First-principles data

(0001)-oriented ilmenite-type LiNbO3 surface, slab thickness = 9.2 Å by vdW-DF -> electron affinity (EA) 2.75 eV [measured: LiNbO3 (R3c): electron affinity 1.5 eV]